[PBE] 3C-SiC in F-43m, +1% biaxial strain in the (001) plane: mean electron mass = 0.30 m_e; vs observed: unstrained SiC (zincblende, F-43m): electron mass 0.31 m_e
[PBE] TiNi5 in F-43m, on the lattice of ZrNi5: density of states within about 0.2 eV of the Fermi level = 1.120 states/eV per atom
[AM05] cubic perovskite YAlO3: computed smallest direct gap = 3.415 eV
[rev-vdW-DF2] BN in Fmm2, -2.4% uniaxial strain along [100]: lattice constant a = 2.452 Å, lattice constant b = 6.579 Å, lattice constant c = 4.368 Å, density = 2.339 g/cm³, mean distance to the nearest neighbour = 1.430 Å, shortest distance from N to its first shell of neighbours = 1.430 Å; vs observed: unstrained BN (phase not stated): density 2.27 g/cm³ (ceramic)